Calculated properties

Q: What does r2SCAN+rVV10 give for the reaction O-WCl4* + BEt3 → O-WEtCl3* + BEt2Cl (ligand swap with a co-reactant; following O-H* + WCl5 → O-WCl4* + HCl; the grafted W is bonded to one O and one OH of the surface) on hydroxylated α-cristobalite SiO2(101) with 4.9 single silanols per nm² (lateral cell area of 1.63 nm²) (remark: the reference surface relaxed to a lower form)?
A: The length of the newly formed W-C bond in the product is 2.10 angstrom.

Task: estimate the RPBE//rev-vdW-DF2 result for AlH3 adsorbed on Al-terminated NiAl(100) (remark: the same calculation in rev-vdW-DF2 missed its lab check).
Answer: E_ad (negative = bound) -2.38 eV and formation energy with respect to solid Al and gas-phase H2 -1.09 eV

Task: estimate the r2SCAN meta-GGA result for cubic CdTe (cadmium telluride) [F-43m, no. 216] ((100) biaxial tension, equal in-plane strains, zero out-of-plane normal stress).
Answer: separation of the cadmium–tellurium neighbours most extended by the load when biaxially strained by 10% 2.903 angstrom, separation of the cadmium–tellurium neighbours most extended by the load when biaxially strained by 12% 2.918 angstrom, separation of the cadmium–tellurium neighbours most extended by the load when biaxially strained by 14% 2.936 angstrom, separation of the cadmium–tellurium neighbours most extended by the load when biaxially strained by 16% 2.957 angstrom and separation of the cadmium–tellurium neighbours most extended by the load when biaxially strained by 18% 2.982 angstrom

Task: estimate the DD-r2SCAN result for the Bi–C complex (Bi_Si–C_Si) in c-silicon (net spin moment: 1 μB for charge 0, 0 μB for charge -1) (remark: from an extrapolated curve; such barriers missed their lab check, and real ones can be far lower).
Answer: classical thermal barrier for electron capture from the 1D configuration-coordinate model, starting charge state 0 0.00 eV and classical h⁺ capture barrier (CCD curve crossing, q_initial = -1) 1.51 eV

Q: What does HSE06-D3(BJ)//r2SCAN+rVV10 give for the ligand transfer F* + Sn(acac)2 → acac* + SnF(acac), which hands acac to a top Y atom (originally bonded to 8 F) on (010) facet of YF3 (A = 1.66 nm² per surface cell) (remark: r2SCAN+rVV10 missed its lab check on barriers; a lower path may exist; a more strongly bound state lies off this path)?
A: The overall barrier including desorption (largest rise from any state to a later one) is 1.30 eV.

Q: What does DFT (PBEsol) give for perovskite SrHfO3 with 2 Sn for Hf in 8 formula units (one quasi-random cell, stress-free, space group P21/m) (remark: not checked against measurements)?
A: The calculated E_g is 3.6 eV.

Q: What does RPBE//rev-vdW-DF2 give for the loss of one H atom from adsorbed CNH to the Ni/Si-terminated NiSi(111) surface, leaving CN* and H* (remark: not checked against measurements)?
A: The reaction energy with each species adsorbed separately is -0.17 eV.

Q: What does rev-vdW-DF2 give for the reaction MoO2(acac)2* → MoO2(acac)* + acac* on Mo(110) precovered with 1.1 acac per nm² (1.75 nm² cell, acac: acetylacetonate) (remark: this method missed its lab check on clean surfaces' barriers; the program warned about an electronic state; the barrier may be far too high, as the path may not begin at the reactant's lowest pose; the search may have missed a lower arrangement of the layer)?
A: The E_a from the adsorbed reactant is 0.56 eV.

Task: estimate the r2SCAN+rVV10//rev-vdW-DF2 result for the reaction Al(CH3)2Cl* → Al(CH3)2* + Cl* on Al-terminated RuAl(100) precovered with 1.9 chd per nm² (1.61 nm² cell, chd: 1,3-cyclohexadiene) (remark: the same calculation in rev-vdW-DF2 missed its lab check on clean surfaces' barriers).
Answer: E_a from the adsorbed reactant 0.69 eV and saddle-point energy with respect to the gaseous reactant -1.34 eV

Task: estimate the HISS result for the Li–F complex (Li_Zn–F_i) in monoclinic InGaZnO4 (IGZO) [P2/m, no. 10] (ordered-cation model, N↑ − N↓ equivalent to 3 μB at q = +1 and 2 μB at q = 0, q = 0 not in its lowest-energy configuration but a metastable one) (remark: the same atoms are lower as another defect; such values missed their lab check).
Answer: energy of the effective phonon mode at charge +1, 1D configuration coordinate for the +1/0 transition 24 meV, energy released on relaxing charge state 0 from the equilibrium geometry of charge state +1 to its own 1.60 eV, S_HR in charge state 0, from the geometry of charge state +1 49, energy of the effective phonon mode at charge 0, 1D configuration coordinate for the +1/0 transition 30 meV and PL FWHM (0 K, electron capture, initial charge +1) 0.50 eV

Task: estimate the RPBE//r2SCAN+rVV10 result for the etch step CHF3(g) → CHF2 (on 1 La and 1 O) + F (on 3 La), with the surface's La-O formed (CHF3 breaking its C-F bond) on h-La2O3(0001), bare (1.20 nm² slab model) (remark: not checked against measurements).
Answer: ΔE_ads prior to reaction (< 0 when bound) 0.10 eV and reaction energy from separated reactants to product -1.08 eV

Task: estimate the binary-encounter-Bethe (BEB) theory on G0W0 levels//ωB97X-D3(BJ) result for gaseous SnCl2(NH2) (name: amidodichlorotin) (remark: not checked against measurements).
Answer: Maxwellian electron-impact ionization rate coefficient at T_e = 2 eV 3.8e-16 m³/s, Maxwellian electron-impact ionization rate coefficient at T_e = 3 eV 3.2e-15 m³/s, Maxwellian electron-impact ionization rate coefficient at T_e = 5 eV 2.1e-14 m³/s and Maxwellian electron-impact ionization rate coefficient at T_e = 10 eV 1e-13 m³/s

Task: estimate the r2SCAN meta-GGA result for an O atom (bonded to 2 In and 2 Zn; 3.24 Å from the defect) at an O vacancy holding one H (charge +1; as H on metal; the missing O was bonded to 3 In and 1 Zn; nearest metals In at 2.0 Å, In at 2.3 Å, Zn at 2.6 Å, In at 2.7 Å and In at 3.6 Å) in amorphous oxide of In and Zn in the atomic ratio 1:3 (remark: such values missed their lab check; a learned potential made the glass).
Answer: ¹⁷O quadrupole coupling constant (C_Q) -2.12 MHz and EFG tensor asymmetry 0.60

Q: What does optB86b-vdW give for a 180°-rotated stack of monolayer MgBr2 on monolayer HfSe2 with AbC CbA registry (stacking sequence read from the bottom up, capital letters denote anions, lattice-matched by strain) (remark: not checked against measurements; sensitive to the choice of valence shells)?
A: The stacking energy ΔE_stack relative to the AbC AcB registry is 63.19 meV per unit cell and the interlayer separation measured between the facing planes of atoms is 3.746 angstrom.

Task: estimate the rev-vdW-DF2 result for an ordered monolayer of the aminosilane C16H37NSi (O-H* + R-SiMe2(NMe2) → O-SiMe2R* + HNMe2, R = dodecyl) on hydroxylated wurtzite ZnO(0001), with 5.6 bridging OH per nm² (areal density 2.22 nm⁻², 2-molecule supercell) (remark: this kind of calculation missed its lab check; the polar slab has an unscreened field; such tilts were far too large).
Answer: average tail tilt angle from the surface normal 62.5 deg

Task: estimate the harmonic transition-state theory on RPBE//rev-vdW-DF2 result for the reaction Rh(MeCp)(chd)* → Rh(MeCp)* + chd* on Rh(211) precovered with 7.3 CO per nm² (1.78 nm² cell, chd: 1,3-cyclohexadiene) (remark: the saddle has no imaginary mode on a rigid slab; the layer rearranges into a higher form than its reference, and a lower one may exist; the saddle is mainly another motion than the bond's breaking; may be too fast, as any rise to the separated fragments isn't counted).
Answer: log10 of the reactive sticking coefficient at 300 °C, neglecting site blocking by the layer -38.7

Q: What does DFT (PBEsol) give for As on the Si site at the (103)[010] symmetric tilt grain boundary in C11b MoSi2 (A = 0.99 nm² per solute) (remark: not checked against measurements)?
A: The energy of the solute at its most stable segregation site minus that on a substitutional site in bulk MoSi2 is -0.04 eV.

Task: estimate the RPBE//rev-vdW-DF2 result for SiH2I2 adsorbed on the Si-terminated NbSi2(10-12) surface pre-covered by 6.5 Br nm⁻² (lateral cell area: 1.53 nm²) (remark: the same calculation in rev-vdW-DF2 missed its lab check on clean surfaces; the surface itself rearranges; an adsorbate has partly split; an adsorbed state may be short-lived; it may split as it lands; it binds differently on the clean surface).
Answer: coverage-induced change in adsorption energy from the clean surface (positive if weaker) 0.65 eV

Q: What does ωB97M-V/SMD//B3LYP-D4 give for the aqueous cleavage of the Si-O bond of Si(CF3)(OH)2-OSiH3 (a cluster model of a low-k film or a silane's monolayer) by F⁻ (3 further explicit waters, etchant at 1 mol/L, associative path) (remark: this method missed its lab check)?
A: The gas-phase electronic contribution to ΔG‡ at 25 °C is 46.4 kJ/mol, the solvation contribution to the Gibbs free energy of activation (implicit solvent, 25 °C) is 37.6 kJ/mol, the ZPE correction to the activation free energy at 25 °C is -4.7 kJ/mol, the thermal enthalpy term ΔH‡_therm of the Gibbs energy of activation at 25 °C is -3.9 kJ/mol and the entropy correction (-TΔS) to the Gibbs activation energy at 25 °C is 6.8 kJ/mol.

Task: estimate the DD-r2SCAN result for the Sn–Li complex (Sn_Hf–Li_i) in monoclinic hafnium oxide (net spin moment: 0 μB for charge +1, 1 μB for charge 0) (remark: one charge is never the lowest (negative U); the host also self-traps holes; such values missed their lab check).
Answer: emission bandwidth at 0 K for hole capture by a center of charge 0 0.61 eV

Q: What does HSE06 hybrid DFT give for Al on Si's site next to Be on Si's site in 4H-SiC [P63mc] (4H polytype, charge 0, spin 1/2, on the hexagonal site of Si and the quasi-cubic site of Si, about Cs symmetry, nucleus: C with 1 Be at 1.80 Å and 3 Si at 1.87 to 1.89 Å, 3.16 Å from the atom with the most spin) (remark: the ground state is unsure; may be spin-contaminated)?
A: The local spin population from Voronoi analysis is 0.107 electrons, the atomic s spin population ρ_s (PAW sphere) is 0.005 electrons and the net p-electron spin within the atom's projector augmented-wave sphere is 0.064 electrons.

Q: What does PBEsol ΔSCF on r2SCAN+rVV10 geometries give for a C atom (in C3H9Si; bonded to 3 H and Si; C-Si 1.87 Å; one of 2 alike) of reacted SiMe3Cl (split into C3H9Si (on O) and Cl (on Y)) on bixbyite Y2O3(111) fluorinated to 3.1 bridge-bonded F atoms nm⁻² (θ = 0.52 nm⁻²) (remark: its lab check passed, but had no case like this; other products may be lower)?
A: The C 1s BE (vs. E_vac of the adsorbate-free surface, one-point calibration to experiment) is 289.41 eV.

Task: estimate the optB88-vdW//rev-vdW-DF2 result for the reaction N2H4* → 2 NH2* on Ru(10-15) precovered with 1.8 PhEt per nm² (1.69 nm² cell, PhEt: ethylbenzene) (remark: the same calculation in rev-vdW-DF2 missed its lab check on clean surfaces' barriers; the clean surface's cell may differ in width).
Answer: ΔE_a,app (covered − clean), with gas-phase reference states 0.62 eV

Q: What does HSE06 on r2SCAN geometries give for an O atom (bonded to 3 Ga; 2.63 Å from the defect) at an O vacancy holding one H (charge +1; as H on metal; the missing O was bonded to 3 Ga; nearest metals Ga at 1.6 Å, Ga at 2.8 Å, Ga at 3.0 Å, Ga at 3.1 Å and Ga at 3.3 Å) in Ga2O3 in the amorphous phase (remark: such values missed their lab check; a learned potential made the glass)?
A: The ¹⁷O quadrupole coupling constant (C_Q) is 5.47 MHz.

Task: estimate the RPBE result for InAs [F-43m] (in shear on (111) along [11-2], other stresses relaxed).
Answer: shear component of the Cauchy stress at an imposed shear strain of 42% 3.31 GPa

Task: estimate the PBEsol on r2SCAN+rVV10 geometries result for a short-circuited Rh(111)/Hf0.5Zr0.5O2(111)/Rh(111) capacitor with the film in the ferroelectric Pca2_1 phase (6 cation planes thick, ordered alloy, fcc Rh strained to fit the film, abrupt single-domain model, polarization counted from cubic fluorite, with 1 O removed for each outermost cation at its top interface, at the top electrode) (remark: the same calculation in r2SCAN+rVV10 missed its lab check; includes any change in the interface's bonding).
Answer: n-type SBH difference between polarization states (away from minus toward the electrode) 0.25 eV

Task: estimate the rev-vdW-DF2 on r2SCAN+rVV10 geometries result for the reaction B-C + CH3OH → B-OCH3 + H-C of one molecule with one B-C bond in amorphous Si28B24N54C8H10 cell representing SiBCN with 8 at.% H (reaction at B having 2 B–N and 1 B–C bonds, cleaving a representative 1.6 Å bond to C that is 4-fold coordinated by B at 108°, 118° and 119° to the cleaved bond) (remark: barely checked against measurements; the glass is a bond-switching model; this glass's gap and easiest reactions may be those of defects; probably about 0.2 eV too low, to judge by coupled cluster on molecules).
Answer: transition-state energy relative to the gas-phase molecule and pristine glass 1.48 eV and activation energy relative to the molecule's lowest-energy state next to the bond 2.34 eV

Task: estimate the PW6B95-D3(BJ)//ωB97X-D3(BJ) result for the gas-phase oxidative addition Co(CO)3 + HBr → CoHBr(CO)3 (remark: the same calculation in ωB97M-V missed its lab check on transition metals' reaction enthalpies; the path may end in a higher isomer of the product).
Answer: ΔH_rxn at 298 K -78.9 kJ/mol

Q: What does DD-r2SCAN give for a Zr atom occupying a Ga lattice site (Zr_Ga) in cubic gallium phosphide (lowest-energy structure taken separately for each charge) (remark: not checked against measurements)?
A: The lowest principal elastic dipole moment at charge 0 (positive sign: defect expands the lattice) is 6.0 eV, the intermediate eigenvalue of the elastic dipole tensor in charge state 0 (positive for lattice expansion) is 7.2 eV and the largest principal value of the elastic dipole tensor in charge state 0 (positive for lattice expansion) is 9.2 eV.

Task: estimate the DFT-LDA result for the 8-formula-unit perovskite SrZrO3 cell containing 1 Zn and 2 Ta in place of Zr atoms (most stable of the configurations tested, unstressed P-1 structure) (remark: not checked against measurements).
Answer: calculated E_g 2.5 eV

Task: estimate the LAK with a full core hole on r2SCAN geometries result for an O atom (neighbours In at 2.17 Å (which has 6 O), In at 2.18 Å (4 O), In at 2.21 Å (6 O), In at 2.25 Å (5 O); 2.41 Å from the defect) at an O vacancy (charge 0; the missing O was bonded to 4 In; nearest metals In at 1.9 Å, In at 1.9 Å, In at 2.3 Å, In at 2.4 Å and In at 3.8 Å) in amorphous oxide of In and Zn in the atomic ratio 5:1 (remark: such values missed their lab check; a learned potential made the glass; it may ionize in a larger cell).
Answer: chemical shift of the O K absorption edge onset vs. the same atom with the defect absent -0.52 eV and ΔE_centroid (O K-edge XAS, relative to the same atom without the defect) -0.24 eV

Task: estimate the transition-state theory with Eckart tunneling on r2SCAN-D4//ωB97X-D3(BJ) result for the gas-phase oxidative addition Ru(CH2CHCHCH2)(CO)2 + CH3OH → RuH(CH2CHCHCH2)(CH3O)(CO)2 (remark: the same calculation in ωB97M-V missed its lab check on rates; part of the path wasn't followed, so the barrier may be higher; may be far slower at low pressure).
Answer: log₁₀[k_∞(100 °C)/(cm³ molec⁻¹ s⁻¹)] -25.0, log₁₀[k_∞(200 °C)/(cm³ molec⁻¹ s⁻¹)] -22.9, log₁₀[k_∞(300 °C)/(cm³ molec⁻¹ s⁻¹)] -21.5 and log₁₀[k_∞(400 °C)/(cm³ molec⁻¹ s⁻¹)] -20.5